Computed values

Formula & Space group & Case & Functional & Remark & Result \\
\hline
monoclinic Ni2RuSi8Ti & P2/m & - & DFT-PBEsol & - & density of states within about 0.4 eV of the Fermi level 0.329 states/eV per atom \\
Pd2LiBi & P4/mmm & P4/mmm order with 33% unlike pairs & DFT-PBE & - & density of states within about 0.4 eV of the Fermi level 0.441 states/eV per atom \\
Mn5Si3-type Si3Ta5 & - & - & DFT-r2SCAN & - & density of states within about 0.4 eV of the Fermi level 0.566 states/eV per atom \\
monoclinic B3FeNi2 & C2/m & under +1.5% shear between [100] and [010] & DFT-PBE & - & density of states within about 0.4 eV of the Fermi level 0.450 states/eV per atom; spin polarisation near the Fermi level -16.90 %; largest spin moment on one atom 0.745 μB; energy relative to the unstrained cell 0.845 meV/atom; shear stress 2.248 GPa \\
hexagonal N3NbTaTi & P-6m2 & ε_[11-20] = +1%, uniaxial & DFT-PBE & - & density of states within about 0.4 eV of the Fermi level 0.366 states/eV per atom; energy relative to the unstrained cell 1.587 meV/atom; uniaxial stress, positive in tension 4.869 GPa \\
trigonal B5N8Sb3 & P3m1 & - & DFT-r2SCAN & - & density of states within about 0.4 eV of the Fermi level 0.081 states/eV per atom \\
trigonal Mn8SiZr3 & P3m1 & under uniaxial strain of +2.4% in the [0001] direction, other dimensions fixed & DFT-PBEsol & doubtful & density of states within about 0.4 eV of the Fermi level 1.220 states/eV per atom; spin polarisation near the Fermi level 1.78 %; largest spin moment on one atom 0.995 μB; energy relative to the unstrained cell 6.546 meV/atom; uniaxial stress, positive in tension 6.871 GPa \\
trigonal Pt3Se10Ti2 & P-3m1 & (0001) plane strained biaxially by -1.2% & GFN1-xTB (tight binding) & - & density of states within about 0.4 eV of the Fermi level 0.848 states/eV per atom; energy relative to the unstrained cell 1.509 meV/atom; mean in-plane stress, positive in tension -0.890 GPa \\